Computed values

InSi₂NbO₈ (I4̄m2)
functional: SevenNet-l3i5+D3(BJ) (machine-learned potential)
enthalpy of formation: -2.44 eV atom⁻¹

wurtzite AlAs (P6₃mc), (112̄0) facet, 8.0 Å thick film
functional: DFT-PBEsol
surface energy: 0.72 J/m2

Nb₂CN (Pm), point defect W_Nb (site 5 of 8), 1-in-16 replacement
functional: r2SCAN+rVV10
remark: doubtful: the cells may differ in a second way, such as a distortion that only some of them made, so their differences needn't come from the stated change
electronic density of states near the Fermi level (within about 0.4 eV): 0.339 states/eV per atom

B20 CoGe (P213), (001) surface, 7.0 Å film
functional: SevenNet-0 (machine-learned potential)
surface energy: 0.97 J/m2

indium gallium nitride InGa₅N₆ (Cm)
functional: HSE06@PBE
computed largest E_g near the Fermi energy: 2.470 eV
computed occupied-unoccupied gap: 2.470 eV

w-AlN, neutral point defect Va_Al, -0.5% biaxial (0001) strain, 36-atom supercell, N-rich conditions
functional: DFT-PBEsol
formation energy: 6.62 eV

cobalt tungsten phosphide CoWP (Pnma)
functional: PET-OMAD-S (machine-learned potential)
V/N: 11.9 Å³ per atom

Sb₄SeTe₅ (C2/m), 2D form, 1-layer
functional: r2SCAN+D3(BJ)
EA: 4.25 eV